{"compound": "hexagonal titanium aluminum nitride Ti2AlN", "space_group": "No. 194", "system": "Sc substituting for Ti (Sc_Ti)", "method": "DFT-r2SCAN", "QTAIM atomic charge q(Sc) [e]": 1.50, "μ(Sc) [μB]": 0, "V_rel [Å^3]": 5.5, "shortest scandium-nitrogen distance [angstrom]": 2.15}